Simulation summary

Within LDA, K2SnZn2Te4 [C2/m] is found to have an E_f of -0.58 eV per atom.
PtCuMoTa [Pmmm] was studied in HSE06 (remark: doubtful: it includes the strain energy of another functional's geometry), where its E_f equals -0.18 eV per atom.
Within mBEEF, SnInCu₂Pd₄ [Cmmm] is found to have an E_f of -0.47 eV per atom.
Within PET-OMat-S (machine-learned potential), mercury indium selenide (HgIn₂Se₄) [P4̄2m] is found to have an E_f of -0.46 eV per atom.
CsSnH [P21/m] was studied in HSE06, where its E_f equals -0.22 eV per atom.
MoW₅Si₂ [P4̄m2] was studied in optB86b-vdW (remark: doubtful: it includes the strain energy of another functional's geometry), where its E_f equals -0.08 eV per atom.
NbInNa₂O₄ [I4̄2m] was studied in GAM (remark: doubtful: it relaxed to a cell whose proportions differ from the given one's by over 8%), where its E_f equals -1.76 eV per atom.
Within LDA, NbZnLaBaO₆ [P1] (remark: doubtful: it includes the strain energy of another functional's geometry) is found to have an E_f of -3.07 eV per atom.
Within HSE06, In₂ScTe₂S₂ [Cm] is found to have an E_f of -0.86 eV per atom.
Within r2SCAN, RuWN [P2/m] is found to have an E_f of -0.01 eV per atom.
PtZr₂Se₃STe₂ [Cm] was studied in r2SCAN+D3(BJ), where its E_f equals -1.02 eV per atom.
Within r2SCAN+D3(BJ), SnVS₂Se₂ [P3̄m1] is found to have an E_f of -0.68 eV per atom.
WNbC [P4/nmm] was studied in WC (remark: doubtful: it includes the strain energy of another functional's geometry), where its E_f equals -0.41 eV per atom.
Within MS-PBEl, Ti3SiN2 [P63/mmc] (remark: doubtful: it includes the strain energy of another functional's geometry) is found to have an E_f of -1.33 eV per atom.
K2Sn2PSb [P3m1] was studied in MACE-MPA-0 (machine-learned potential), where its E_f equals -0.33 eV per atom.
Within PET-OMat-S (machine-learned potential), NaAgPbSnCl6 [R3] is found to have an E_f of -1.27 eV per atom.